Calculated properties

| compound | space group | system | theory | remark | result |
|---|---|---|---|---|---|
| rhombohedral Ba2OS | R-3m | - | MS1 | - | mean atomic volume 26.9 Å3/atom |
| triclinic Cs3CuF6 | P-1 | at 6 GPa | hybrid DFT (HSE06) | - | highest spin moment of any atom 1.303 Bohr magnetons |
| CuGe2Sb3 | Imm2 | - | PET-MAD-S 1.6 (machine-learned potential) | - | mean atomic volume 27.9 Å3/atom |
| ZrGeS3Se | Cmc21 | - | r2SCAN+rVV10 | - | harmonic mean of the directional hole effective masses 0.517 mₑ |
| tetragonal Au2I6Ra | I4/mmm | - | DFT-PBEsol | - | elastic Debye temperature θD 115.1 K |
| trigonal As2Ca2Sr | P-3m1 | - | PET-OMAD-S (machine-learned potential) | - | mean atomic volume 29.6 Å3/atom |
| trigonal AgLaLi2P2 | P-3m1 | - | PET-OMat-S+D3(BJ) (machine-learned potential) | without LO-TO splitting | top zone-centre optical mode 427 cm-1 |
| tetragonal ordered LiCl0.5Br0.5 | P-4m2 | at 0.5 GPa | r2SCAN+D3(BJ) | - | mean atomic volume 21.6 Å3/atom |